{"compound": "a-Ga-Zn-O (cation ratio Ga:Zn = 5:1)", "system": "O atom (bonded to 2 Ga and 1 Zn at 1.78 to 1.97 Å), quenched, defect-free, sample ID 3", "method": "r2SCAN with semicore states", "remark": "such values missed their lab check; a learned potential made the glass", "C_Q(¹⁷O) [MHz]": 5.69}
{"compound": "gas-phase dissociative ionization e⁻ + GeF(hmds) → Ge(hmds)⁺ + F + 2 e⁻", "system": "hmds: bis(trimethylsilyl)amido", "method": "r2SCAN-D4//ωB97X-D3(BJ)", "remark": "not checked against measurements", "thermochemical threshold at 0 K [eV]": 11.26}
{"compound": "cleavage of SiH3CH3* into SiH2CH3* and H* on the (100) face of Co/Si-terminated CoSi predosed with 2.6 acac per square nanometre", "system": "1.56 nm² cell, acac: acetylacetonate", "method": "harmonic transition-state theory on optB88-vdW//rev-vdW-DF2", "remark": "the same calculation in rev-vdW-DF2 missed its lab check on clean surfaces' barriers", "lg(k_fwd/s⁻¹) at 200 °C": 7.4, "lg(k_fwd/s⁻¹) at 300 °C": 8.0, "lg(k_fwd/s⁻¹) at 400 °C": 8.4}
{"compound": "substitutionally doped 2H-MoS2 (P63/mmc, Se on S, site fraction 6.25%, N_Se = 2.3×10²¹ cm⁻³)", "system": "bulk layered material, ordered neutral dopants, lattice constants fixed at pristine r2SCAN+rVV10 values, SOC neglected", "method": "r2SCAN on r2SCAN+rVV10 geometries", "remark": "the same calculation in HSE06 missed its lab check", "calculated ΔE_g on doping (host-like band edges) [eV]": -0.025}
{"compound": "Ru(C6H6)* dissociation to Ru* + C6H6* on the Al-terminated (100) surface of RuAl with a precoverage of 9.3 Al per nm²", "system": "surface cell area 1.07 nm²", "method": "optB88-vdW//rev-vdW-DF2", "remark": "the same calculation in rev-vdW-DF2 missed its lab check on clean surfaces' barriers; only an estimate, as no saddle converged", "barrier height from the adsorbed reactant to the transition state [eV]": 0.88, "E_a of the reverse step, with the products adsorbed apart as the reference [eV]": 0.27}
{"compound": "gas-phase protolysis of the titanium complex Ti(N(CH3)2)4 by H2O2 to give Ti(N(CH3)2)3(OOH) + HN(CH3)2", "method": "PBE0-D3(BJ)//ωB97X-D3(BJ)", "remark": "the same calculation in ωB97M-V missed its lab check on activation energies; part of the path wasn't followed, so the barrier may be higher", "Δ‡H at 298 K (singlet PES, referenced to separated reactants) [kJ mol⁻¹]": -25.5}
{"compound": "bare Ta(110)", "system": "ordered monolayer of the carboxylic acid C7H5F9O2 (R-COOH → RCOO* + ½ H2, R = 1H,1H,2H,2H-perfluorohexyl), 2.61 molecules per nm², 1 per cell", "method": "optB88-vdW on rev-vdW-DF2 geometries", "remark": "this kind of calculation missed its lab check; such changes were mostly too negative; noisy by about 0.05 eV; a carboxylate has bent over, and binds through its carbon too", "work-function modification Δϕ due to the coating [eV]": -0.45}
{"compound": "hydroxylated anatase TiO2(001) surface (4.7 terminal OH/nm²)", "system": "O atom (bonded to O and 3 Ti of the surface) of adsorbed atomic O, areal coverage of 0.78 per square nanometer", "method": "r2SCAN+rVV10", "remark": "the real surface's full reconstruction is left out; a bond of the surface opens", "O–O(surface) bond distance [Å]": 1.47, "closest O–Ti contact distance to the surface [Å]": 2.04, "longest adsorbate–surface O–Ti bond [Å]": 2.13, "z − z(top heavy atom of the adsorbate-free surface) [Å]": -1.9}
{"compound": "β-phase ZrF4(-111)", "system": "ligand transfer F* + CCl4 → Cl* + CFCl3, which hands Cl to a top Zr atom (originally bonded to 6 F), 1.80 nm² surface cell", "method": "rev-vdW-DF2//r2SCAN+rVV10", "remark": "r2SCAN+rVV10 missed its lab check on barriers; a lower path may exist; the saddle may be that of another motion", "ΔE‡ relative to the adsorbed state [eV]": 1.29, "energy of the transition state relative to the isolated reactants [eV]": 0.87, "reverse barrier from the adsorbed products [eV]": 1.11, "overall activation energy with desorption included, taken as the largest climb from any state to a later one [eV]": 1.29}
{"compound": "monolayer GaSe-type InTe on a polar monolayer of α-In2Se3-type Ga2Se3", "system": "√3×√3 on 2×2 cells, rotated by 30°, the polar layer strained to fit, the polar layer's dipole away from GaSe-type InTe, which lies on its sixfold side", "method": "r2SCAN+rVV10", "remark": "not checked against measurements", "valence band offset (GaSe-type InTe's edge minus the polar layer's) [eV]": 0.552, "valence band edge of GaSe-type InTe relative to the vacuum below the polar layer [eV]": -4.388, "conduction band offset (GaSe-type InTe's edge minus the polar layer's) [eV]": 1.060, "conduction band edge of GaSe-type InTe relative to the vacuum below the polar layer [eV]": -2.494}
{"compound": "Ge (Fd-3m) with Mg on 1.56% of the Ge sites (6.8×10²⁰ cm⁻³)", "system": "periodic array of neutral dopants, at the undoped r2SCAN lattice, no spin-orbit coupling, conduction band edge taken at L", "method": "TASK on r2SCAN geometries", "remark": "not checked against measurements", "change in energy on doping of the lowest level arising from the conduction band edge splitting [eV]": 0.053, "spectral weight carried by the lowest level arising from the conduction-band-edge splitting [%]": 72, "shift of the second-lowest split CBM level upon doping [eV]": 0.360, "unfolded spectral weight of the second-lowest component of the split conduction band minimum [%]": 12}
{"compound": "SiH2I adsorbed on Si-terminated PtSi(011) (axes b < a < c) with 6.3 I per nm² adsorbed beforehand", "system": "surface cell area 1.58 nm²", "method": "rev-vdW-DF2", "remark": "the surface itself rearranges", "net charge of the adsorbed species by Bader analysis [e]": 0.09, "adsorbate-induced work function change [eV]": 0.06, "highest-frequency harmonic mode of the adsorbate [cm⁻¹]": 2206}